Task: estimate the PBEsol result for hexagonal titanium niobium gallium carbide TiNbGaC (space group P6̄m2).
Answer: lowest optical-branch frequency at the BZ center (negative for an imaginary mode) 89.21 cm⁻¹, phonon-induced electrical resistivity parallel to the basal plane at 300 K 24.58 μΩ-cm, phonon-limited electrical resistivity ρ_c at 300 K 42.32 μΩ-cm, electron-phonon coupling parameter 0.238 and conduction-electron mean free path at 300 K 8.344 nm